First-principles data

compound & space group & theory & magnetic moment per atom [μ_B/atom] \\
\hline
Cd1 Cu1 F6 Fe1 & P-31c & PBE+U & 0.56 \\
Al1 Cu1 Mn2 & Pmmm & PBE+rVV10L & 1.35 \\